Computed values

BiCdClS$_2$ (0 0 1) surface in Pnma, 18.8 Å slab by HSE06@PBE -> theoretical lowest direct band-gap energy E$_{dir}$ 1.862 eV
Hf2N2O in I4/mmm, neutral N interstitial, 25-atom cell, from the pure elements by r2SCAN meta-GGA -> formation energy 2.8 eV
L12 HfRh$_3$, tantalum replacing hafnium (TaHf), 1 of 8 replaced by r2SCAN+SOC -> mean density of states in a window of roughly ±0.4 eV centred on E$_F$ 0.815 states/eV per atom
GaIn$_4$Sb$_5$ (1 0 0) surface in Imm2, 4.6 Å slab by DFT (PBEsol) -> ionization energy 4.8 eV
Na$_2$NbO$_6$Ta (11-20) surface in R-3, 8.2 Å slab by DFT (PBEsol) -> theoretical lowest direct band-gap energy E$_{dir}$ 2.549 eV
GaAlO3 in R-3, (11-20) surface, 9.8 Å film by DFT (PBEsol) -> EA 4.8 eV
wurtzite InP in P63mc, (10-10) surface, 14.5 Å film by DFT (PBE) -> average distance from each atom to its closest neighbor 2.543 Å, geometric slab thickness excluding atomic radii 12.66 Å, minimum atomic pair distance r$_{min}$ 2.469 Å
Li2MnNiO4 in I-4m2 by DFT (PBEsol) -> mean density of states in a window of roughly ±0.4 eV centred on E$_F$ 0.272 states/eV per atom, spin polarization ratio near the Fermi energy 25.59 %, maximum atom-resolved spin moment 3.270 μB
NbPO5 in P4/nmm, Si substituting for P, 1 in 4 by DFT (PBE) (remark: doubtful: the moment doesn't fit the electron count, so bands are partly filled on this k-mesh) -> total magnetic moment per cell 0.822 μB, maximum atom-resolved spin moment 0.051 μB
As$_2$BrIW$_2$ in Pm by DFT-LDA (remark: doubtful: it includes the strain energy of another functional's geometry) -> ΔH$_f$ 0.0 eV/atom
VCoSi in Pnma, (010) surface, 5.3 Å film by DFT (PBE) -> work function Φ 4.7 eV
α-cristobalite silica, neutral oxygen vacancy (VO), calculated in a cell of 24 atoms by DFT (PBE) (remark: doubtful) -> maximum change in position of a host atom 0.934 Å
Bi$_3$SbSe$_6$, neutral bismuth antisite on the selenium site (BiSe) (site 6 of 6) in a sheet, calculated in a cell of 20 atoms by DFT-LDA (remark: doubtful) -> work function Φ 5.4 eV
MoTe$_4$W in Pm, free-standing 2D crystal, 2 ML by PBE+D3(BJ) -> cleaving energy 0.6 J m-2
CGe$_3$Si$_{12}$ in I-4m2 by DFT (PBEsol) -> average volume per atom 19 Å3/atom
CsH$_4$LiO$_5$S in Cm by r2SCAN meta-GGA -> theoretical widest DOS gap near the Fermi level E$_F$ 4.945 eV, theoretical energy of the lowest unoccupied state relative to the highest occupied state 4.945 eV
diruthenium phosphide (1 1 1) surface in Fm-3m, 12.7 Å slab by r2SCAN meta-GGA -> surface energy γ 1.9 J m-2
Bi7Si in Pm-3m by PET-OMat-S (machine-learned potential) -> ν$_H$ 0.353
t-hafnium oxide (1 0 0) surface, 7.0 Å slab by DFT-LDA -> average distance from each atom to its closest neighbor 1.989 Å, geometric slab thickness excluding atomic radii 5.590 Å, minimum atomic pair distance r$_{min}$ 1.973 Å
pyrite-type NiS2 in Pa-3 by DFT (PBE) -> mean density of states in a window of roughly ±0.4 eV centred on E$_F$ 0.714 states/eV per atom
HfReS$_2$Se$_2$ in P-6m2, neutral sulfur antisite on the selenium site (SSe), calculated in a cell of 24 atoms by DFT-LDA -> mean density of states in a window of roughly ±0.4 eV centred on E$_F$ 0.432 states/eV per atom
titanium monoxide in P-62m by r2SCAN+rVV10 -> mean density of states in a window of roughly ±0.4 eV centred on E$_F$ 0.162 states/eV per atom
ditantalum silicide in I4/mcm, nickel replacing silicon (NiSi), 1 of 8 replaced by r2SCAN+rVV10 -> mean density of states in a window of roughly ±0.4 eV centred on E$_F$ 0.522 states/eV per atom
Ta2NbGe6 in C222, (001) surface, 20.4 Å film by DFT (PBE) -> average distance from each atom to its closest neighbor 2.641 Å, geometric slab thickness excluding atomic radii 18.61 Å, minimum atomic pair distance r$_{min}$ 2.568 Å